Calculated properties

## *BF3 → *BF2 + *F over Mo(321)
harmonic transition-state theory on r²SCAN+rVV10//rev-vdW-DF2 results
remark: the same calculation in rev-vdW-DF2 missed its lab check on barriers
lg(k_fwd/s⁻¹) at 200 °C: 10.5
lg(k_fwd/s⁻¹) at 300 °C: 10.9
lg(k_fwd/s⁻¹) at 400 °C: 11.2
log10 of the reverse rate coefficient in s⁻¹ per surface site at 300 °C, for unit coverages of the reacting species: 5.1
log10 of the reactive sticking coefficient at 300 °C: 0.0